DFT results

Calculations on LiBaNi<sub>4</sub>As<sub>3</sub> (Cmcm) (no spin) with DFT-r2SCAN yield a cell volume per atom of 16 Å3/atom.

With DFT-HSE06, we obtain for Pb2As2O7 (C2/m) an E<sub>form</sub> of -1.3 eV per atom.

With r2SCAN+U, we obtain for NiMn2O6 (P-31m) a net magnetic moment μ of 0.7 μB per atom.

With r2SCAN+rVV10, we obtain for NaBaPdS<sub>7</sub> (C2/m) (no spin) an E<sub>form</sub> of -0.8 eV per atom.